Simulation summary

compound & symmetry & case & theory & remark & result \\
\hline
Co4 Ni3 Pd1 & P-6m2 & - & rSCAN & doubtful: it includes the strain energy of another functional's geometry & heat of formation 0.04 eV/atom \\
Au2 Ba1 & P6/mmm & - & DFT (r2SCAN) & - & near-Fermi-level density of states (DOS, window half-width ≈ 0.2 eV) 0.297 states/eV per atom; average band velocity magnitude at E$_F$ 7.083 10⁵ m/s \\
Ag2 Al1 S1 Sc1 Te3 & P1 & keeping the Ag$_2$AlGaSTe$_3$ lattice & DFT-PBEsol & - & hole conductivity effective mass (directional harmonic mean) 0.677 m₀ \\
Cl1 H3 Si1 & Cmc2$_1$ & - & rev-vdW-DF2 & doubtful & hole conductivity effective mass (directional harmonic mean) 1.802 m₀ \\
Ag1 K1 O2 & Pmmm & under biaxial strain of -2% in the (001) plane & DFT-PBEsol & - & hole conductivity effective mass (directional harmonic mean) 1.613 m₀; energy relative to the unstrained structure 5.506 meV/atom; direction-averaged in-plane stress σ$_{ip}$ (positive for tension) -2.686 GPa \\
Fe4 Ga1 N2 Zn1 & P-6m2 & - & vdW-DF-cx & - & magnetic moment 0.56 Bohr magnetons per atom \\
thiourea (CH$_4$N$_2$S) phase VI & - & under 2 GPa pressure & rVV10 & - & average volume per atom 9.5 Å³/atom \\
Cl1 I2 Na3 & Imm2 & - & PBEsol+SOC & - & calculated minimum direct energy gap 3.287 eV \\